Simulation summary

## AlGa2P3 (space group No. 9)
revTPSS results
remark: doubtful: it includes the strain energy of another functional's geometry
formation energy: -0.44 eV per atom

## ordered Sn0.25Si0.75O2 (space group No. 156)
BLYP results
mean electron effective mass: 0.80 electron masses